DFT results

Randomly placed Ti atoms on Al sites in Al3Ti [I4/mmm] (D022 structure, 12.0 per 100 lattice sites, or 16% of the Al sites) was studied in PBEsol, where its root-mean-square displacement of the atoms from their lattice sites equals 0.06 Å and its largest principal strain against the perfect crystal at equal volume (in any cell, uncertain by up to 2 points) equals 2.3 %.
the reaction NH3* → NH2* + H* on Ru(0001) precovered with 0.6 cymene per nm² (1.59 nm² cell, cymene: p-cymene) was studied in RPBE//rev-vdW-DF2 (remark: not checked against measurements), where its reaction energy (each species adsorbed separately) equals -0.04 eV.
Within RPBE-D3//r2SCAN+rVV10, TaCl5 adsorbed on β-Si3N4(0001) with 6.0 F and 6.0 NH per nm² (coverage 0.67 per nm², intact) (remark: not checked against measurements) is found to have an adsorption energy (negative if bound) of -0.54 eV.
C in place of one Si atom 4.4 Å below the Si-terminated tetragonal WSi2(112) surface was studied in RPBE on rescaled rev-vdW-DF2 geometries (remark: the same calculation in rev-vdW-DF2 missed its lab check on pure metals), where its substitution energy (C taken from gaseous CH4 minus 2 H2, Si returned to solid Si) equals 4.85 eV.
the gas-phase dissociative ionization e⁻ + HfCp(NH2) → Hf(NH2)⁺ + Cp + 2 e⁻ was studied in ωB97M-V//ωB97X-D3(BJ) (remark: not checked against measurements; spin-contaminated), where its thermochemical threshold energy at 0 K equals 10.57 eV.
The reaction Cl* + H* → HCl(g) (recombinative desorption) at the two atoms of one dimer (Si-Cl and Si-H) on otherwise H-covered 2×1 Si(001) under an in-plane strain of −3.0% (2.22 nm² simulation cell) was studied in ωB97M-V//r2SCAN+rVV10 with a CCSD(T) cluster correction (remark: r2SCAN+rVV10 missed its lab check on barriers; the saddle may be that of another motion), where its activation barrier equals 2.79 eV, its reverse barrier (from the adsorbed products) equals 0.00 eV and its overall barrier (largest rise from any state to a later one, desorption included) equals 3.05 eV.
the ruthenium zinc antimonide Ru₉Zn₇Sb₈ [No. 225] (after r2SCAN structural relaxation) was studied in LAK + Boltzmann transport with a constant mean free path (remark: not checked against measurements), where its transverse orbital magnetoresistance Δρ/ρ (averaged over three axes, with field times mean free path at 100 T nm) equals 1.7 %, its transverse orbital magnetoresistance Δρ/ρ (averaged over three axes, with field times mean free path at 1000 T nm) equals 68 %, its longitudinal orbital magnetoresistance Δρ/ρ (averaged over three axes, with field times mean free path at 100 T nm) equals 1.4 % and its longitudinal orbital magnetoresistance Δρ/ρ (averaged over three axes, with field times mean free path at 1000 T nm) equals 36 %.
The reaction AcOH → C2H3O* + O* + H* (in which further bonds part too; AcOH = acetic acid) on clean Mo(110) (in-plane cell area 1.12 nm², pressure of the gas 10 Pa) was studied in transition-state theory on r2SCAN+rVV10 (remark: this method missed its lab check on sticking probabilities), where its log10 of the reaction probability per collision (250 °C) equals 0.0.
Within r2SCAN + Landauer transport, Zn substituting for Sc at the Σ5 (210)[001] symmetric tilt grain boundary in L12 Al₃Sc (2.68 solute atoms/nm²) (remark: this method missed its lab check on pure metals' clean boundaries; may not be converged) is found to have a specific resistance added to the clean boundary's of 0.57 fΩ m², a specific resistance of 2.10 fΩ m², a mean electron reflection probability of 54.8 % and a Landauer conductance per area of 0.2604 ×10¹⁵ S/m².
L10 IrNb was studied in TASK (remark: not checked against measurements; the lattice has imaginary phonons at 295 K in one or more functionals), where its product ρλ of resistivity and mean free path (constant mean free path, along a) equals 5.74 ×10⁻¹⁶ Ω m², its product ρλ of resistivity and mean free path (constant mean free path, along c) equals 6.20 ×10⁻¹⁶ Ω m² and its product ρλ of resistivity and mean free path (constant mean free path, averaged over directions) equals 5.89 ×10⁻¹⁶ Ω m².
the elementary step RhCl(CO)₂* + H* → Rh(CO)₂* + HCl* on Al/Rh-terminated RhAl(110) was studied in rev-vdW-DF2 (remark: this method puts whole depositions too far uphill), where its reaction energy (each species adsorbed separately) equals 0.78 eV.
O on P's site in In4AsP3 [P-43m] (an ordered alloy) was studied in r2SCAN+rVV10, where its unpaired electrons (charge +1) equals 0.0, its unpaired electrons (charge 0) equals 1, its unpaired electrons (charge -1) equals 0.0 and its local moment on the O atom (charge 0, in its PAW sphere) equals 0.02 μB.
Within r2SCAN+rVV10, t-ZrO₂ (P42/nmc) (pinned to the (001) surface mesh of the polar phase at +2% biaxial strain, own lowest-energy film orientation) (remark: not checked against measurements; the tetragonal cell is distorted, and is tetragonal only on average) is found to have a shortest edge of the pseudocubic cell of 5.138 Å, a middle edge of the pseudocubic cell of 5.162 Å and a longest edge of the pseudocubic cell of 5.376 Å.
the sublimation 1/2 Cu2(C14H25N2O)2(s) → CuC14H25N2O(g) (C14H25N2O has SMILES COC(=NC1CCCCC1)[N-]C1CCCCC1) (P21/c molecular crystal with 2 formula units in the primitive unit cell) was studied in rev-vdW-DF2 (remark: this method missed its lab check on differences between like compounds; this functional's sublimation energies depend on the pseudopotentials), where its static sublimation energy (no vibrations) equals 337.5 kJ/mol and its sublimation enthalpy at 298 K equals 331.6 kJ/mol.
the gas-phase reaction AlMe2(NEtMe) → AlHMe2 + MeN=CHMe was studied in r2SCAN-D4//PBE0-D3(BJ) (remark: not checked against measurements; the saddle lies below the separated products), where its activation enthalpy at 298 K (one step) equals 126.3 kJ/mol.
Within transition-state theory on rev-vdW-DF2//r2SCAN+rVV10, the reaction CH3Cl(g) → CH3* + Cl* (dissociative adsorption; CH3 goes to the Si atom and Cl to the C atom) at an atom of a step's edge and the lower terrace's nearest (bare Si and bare C) on bilayer-stepped 4H-SiC(000-1), otherwise H-saturated (2.62 nm² simulation cell) (remark: r2SCAN+rVV10 missed its lab check on barriers; a lower path may exist) is found to have a log10 of the rate of crossing the barrier in s⁻¹ (from the gas at 1 Torr, per free site, 1100 °C) of 2.9, a log10 of the rate of crossing the barrier in s⁻¹ (from the gas at 1 Torr, per free site, 1350 °C) of 2.8, a log10 of the rate of crossing the barrier in s⁻¹ (from the gas at 1 Torr, per free site, 1600 °C) of 2.8, a log10 of the rate constant of crossing the barrier in s⁻¹ (from the adsorbed state, 1100 °C) of 11.1, a log10 of the rate constant of crossing the barrier in s⁻¹ (from the adsorbed state, 1350 °C) of 11.4 and a log10 of the rate constant of crossing the barrier in s⁻¹ (from the adsorbed state, 1600 °C) of 11.5.
the gas-phase oxidative addition CoCp(CO) + H2 → CoH2Cp(CO) was studied in ωB97M-V//ωB97X-D3(BJ) (remark: this method missed its lab check on activation energies), where its transition-state enthalpy at 298 K (relative to the separated reactants, singlet path, step 2 of 2) equals -14.0 kJ/mol.
An O atom (bonded to 2 In and 2 Zn; 2.84 Å from the defect) at an O vacancy holding one H (charge +1; as H on metal; the missing O was bonded to 3 In and 1 Zn; nearest metals Zn at 1.7 Å, In at 2.2 Å, In at 2.5 Å, In at 2.6 Å and In at 3.4 Å) in In-Ga-Zn oxide (amorphous, 3:1:2 metal atomic ratio) was studied in r2SCAN (remark: not checked against measurements; a learned potential made the glass; includes a lasting rearrangement of the glass; without the cell's charged background, about 0.2 eV higher per unit of positive charge; with the core hole its sign may differ), where its initial-state O 1s binding-energy shift (relative to its element's mean in the defect-free film) equals -0.23 eV and its initial-state O 1s binding-energy shift (relative to the same atom without the defect) equals -0.02 eV.
An O atom (bonded to 2 In and 2 Zn; 3.67 Å from the defect) at an O vacancy (charge 0; the missing O was bonded to 2 In and 2 Zn; nearest metals In at 1.7 Å, Zn at 1.9 Å, In at 2.1 Å, Zn at 2.1 Å and Ga at 3.4 Å) in amorphous InGaZnO4 of low density (5.24 g/cm³) was studied in r2SCAN (remark: not checked against measurements; a learned potential made the glass; with the core hole its sign may differ), where its initial-state O 1s binding-energy shift (relative to its element's mean in the defect-free film) equals -0.28 eV and its initial-state O 1s binding-energy shift (relative to the same atom without the defect) equals 0.01 eV.
the aqueous [Ce(NO₃)(OH)(H₂O)₆]⁺ ion (distorted tricapped trigonal prismatic, doublet, ligand bound by 2 O; ligand, in any protonation state: nitrate) was studied in B3LYP-D4/C-PCM with no outer waters, where its O-H bond length of the most positive H equals 0.970 Å, its zero-point energy equals 437.7 kJ/mol and its coordination number of Ce equals 9.
Within B2GP-PLYP-D3(BJ)//ωB97X-D3(BJ), the gas-phase ion-pair formation e⁻ + Ta(NtBu)Br → Ta(NtBu)⁺ + Br⁻ + e⁻ (remark: not checked against measurements; a ground state's spin is unsure) is found to have a thermochemical threshold energy at 0 K of 7.46 eV.
An O atom (bonded to 2 In and 2 Ga; 3.86 Å from the defect) at interstitial H (charge +1; as a hydroxyl; nearest metals In at 2.6 Å, In at 2.7 Å, In at 2.7 Å, In at 3.0 Å and Ga at 3.0 Å) in non-crystalline In-Ga oxide of metal composition In:Ga = 1:1 was studied in HSE06 on r2SCAN geometries (remark: such values missed their lab check; a learned potential made the glass; includes a lasting rearrangement of the glass), where its quadrupole coupling C_Q of ¹⁷O equals -2.16 MHz.
the gas-phase reaction CoCl2 + NH3 → CoCl(NH2) + HCl was studied in ωB97M(2)//PBE0-D3(BJ) (remark: not checked against measurements), where its reaction enthalpy at 298 K equals 99.1 kJ/mol.
Within HISS, an interstitial O2 molecule in amorphous In-Ga-Zn oxide (In:Ga:Zn = 3:1:1) (at a site beside a void where it rests at charge 0 as a triplet O2 molecule, with O bonded to no metal, and O bonded to no metal) (remark: a learned potential made the glass; not checked against measurements, and a related check on crystals missed; one site in one model; includes a lasting rearrangement of the glass) is found to have an effective correlation energy U of -0.05 eV.